Computed values

compound, symmetry, system, theory, remark, core-level Zn 2p binding-energy shift (relative to the perfect crystal) [eV]
InGaZnO₄ (IGZO), "P2/m, no. 10", "Al substituting for Ga, Ga and Zn ordered in rows, charge 0, atom: Zn with 5 O at 1.97 to 2.38 Å, 3.2 Å from the defect", PBEsol ΔSCF on r²SCAN geometries, "such values missed their lab check, which had only other elements", 0.04